Task: estimate the PBEsol ΔSCF on r²SCAN+rVV10 geometries result for a C atom (bonded to 3 H and C; one of 4 alike) of intact adsorbed Hf(NEtMe)4 on bare Mo(110) (coverage 0.65 per nm²) (remark: its lab check passed, but had no case like this; a charge-transfer final state, so the main line may lie higher).
Answer: C 1s binding energy (referenced to the Fermi level, calibrated to one measured line) 285.36 eV

Q: What does HSE06 ΔSCF on r²SCAN+rVV10 geometries give for a C atom (bonded to 3 H and C; one of 2 alike) of intact adsorbed Hf(MeCp)2Me(OMe) on F/a-SiO₂ at 4.1 F atoms nm⁻² (0.69 nm⁻² coverage) (remark: its lab check passed, but had no case like this; one small patch, and a learned potential made the glass; the surface is metastable, as it has a lower form; partly dissociated, with a bond stretched by over 18%)?
A: The C 1s core ionization energy (relative to the vacuum level of the surface with no adsorbate, calibrated using one experimental peak) is 290.75 eV.

Task: estimate the r²SCAN ΔSCF on r²SCAN+rVV10 geometries result for a C atom (in C3H7O; bonded to 3 H and C; one of 2 alike) of reacted AlMe2(OiPr) (split into Al (on N), 2 × CH3 (on Si) and C3H7O (on Si)) on β-Si₃N₄ (0001) surface without adsorbates (0.67 nm⁻² coverage) (remark: its lab check passed, but had no case like this; the surface is metastable, as it has a lower form; other products may be lower).
Answer: C 1s core ionization energy (relative to the vacuum level of the surface with no adsorbate, calibrated using one experimental peak) 289.85 eV

Q: What does r²SCAN ΔSCF on r²SCAN+rVV10 geometries give for a C atom (in C2H5; bonded to 2 H and C, and to Hf of the surface) of reacted AlEt3 (split into C4H10Al (on Hf and O) and C2H5 (on Hf)) on bare m-HfO₂(001) surface (0.95 nm⁻² coverage) (remark: its lab check passed, but had no case like this; the surface is metastable, as it has a lower form; other products may be lower)?
A: The C 1s core ionization energy (relative to the vacuum level of the surface with no adsorbate, calibrated using one experimental peak) is 288.47 eV.